DFT results

[rev-vdW-DF2] CHCHCCO* dissociation into CHCHC* and CO* on Rh(100): C-C distance in the transition state (breaking bond) = 1.92 Å, magnitude of the transition state's imaginary frequency (rigid slab) = 454 cm-1, net Bader charge on the adsorbate in the transition state = -0.61 e, zero-point correction to the forward barrier = -0.05 eV